Simulation summary

With PBE, we obtain for La2Pd2Pt2Ga3Al3 (P-3m1) (remark: doubtful: it includes the strain energy of another functional's geometry) a ΔH_mix relative to La2Pd4Ga3Al3 (P6/mmm) and La2Pt4Ga3Al3 (P6/mmm) of -4.648 meV per atom.
Calculations on La2PdPt3Ga3Al3 (P3m1) with revTPSS (remark: doubtful: it includes the strain energy of another functional's geometry) yield a ΔH_mix relative to La2Pd4Ga3Al3 (P6/mmm) and La2Pt4Ga3Al3 (P6/mmm) of -3.335 meV per atom.
Calculations on La2Pd3PtGa3Al3 (P3m1) with PBE (remark: doubtful: it includes the strain energy of another functional's geometry) yield a ΔH_mix relative to La2Pd4Ga3Al3 (P6/mmm) and La2Pt4Ga3Al3 (P6/mmm) of -3.401 meV per atom.